rev-vdW-DF2 predicts that Sn₂HfF₈ in C2/m (biaxial ε∥ = +1.5%, (001) plane) has an a-axis lattice constant of 10.37 Å, a length of lattice vector b of 7.736 Å, a theoretical density of 4.999 g/cm3, a mean nearest-neighbour distance of 2.074 Å, a shortest Hf–X distance (X in the first shell) of 1.995 Å and a longest Hf bond length in the first coordination shell of 2.017 Å.
DFT (PBEsol) gives Ru₃Pt₂NiAl₂ in P4/mmm a ΔEf of -0.25 eV per atom.
SevenNet-0 (machine-learned potential) gives CrAg5 in C2/m a ΔEf of 0.16 eV per atom.
r2SCAN meta-GGA predicts that KLaO₂ in P6₃/mmc (fixed KYO₂ cell) has a CBM effective mass of 0.86 mₑ.